Calculated properties

crystal, symmetry, case, functional, remark, result
SrV3O8, C2/m, -, r2SCAN+U, -, volume 14 Å³ per atom
(V0.375Ga0.625)2O3, C2/c, randomly mixed alloy, r2SCAN+U, -, mean nearest neighbour distances (V–O) 2.03 Å; mean nearest neighbour distances (Ga–O) 2.01 Å
Sr2Pd2Al (100) surface, Fdd2, terminated by a half layer of Al over Sr, r2SCAN, -, surface energy 0.8 J/m²
monoclinic InSe, -, "substitutional S on the Se site, growth conditions giving the lowest defect formation energy", r2SCAN+rVV10 with HSE06 band edges, -, formation energy with Fermi level at valence band top (charge +2) 0.98 eV; formation energy with Fermi level at valence band top (charge 0) 0.09 eV
D8m W5Si3, -, dilute Rh dopant, r2SCAN, it replaces W; with a chemical potential of 0.0 eV for the replaced atom, heat of solution from its element -0.30 eV
Cd4SeS3, Pmn2_1, missing Se atom, HSE06, further charges may be stable, transition level above valence band (+2/0) 1.35 eV; transition level below conduction band (+2/0) 0.69 eV
(Y0.125Ca0.875)2Ru2O7, Fd-3m, randomly mixed alloy, r2SCAN, -, mean sizes of spin moments in atomic spheres (Ru) 1.35 μB; mean sizes of spin moments in atomic spheres (O) 0.06 μB
InP, -, Zn–Zn complex (Zn_In–Zn_In), HSE06, -, binding energy (positive if they attract) (Zn_In(-1) + Zn_In(-1) → Zn_In–Zn_In(-2)) -0.31 eV